DFT results

Q: What does r2SCAN on HSE06 geometries give for a complex of a substitutional Mg impurity at the B site and a vacancy on the B sublattice (Mg_B–V_B) in cubic BN (charge -1, spin 1/2, about C1 symmetry, nucleus: B with 4 N at 1.51 to 1.58 Å, 1.51 Å from the atom with the most spin) (remark: the ground state is unsure; in a test radical the isotropic part was over 25% off the all-electron value)?
A: The a_iso(¹¹B) is -19.5 MHz and the dipolar hyperfine coupling T of ¹¹B (A∥ = a_iso + 2T) is 2.29 MHz.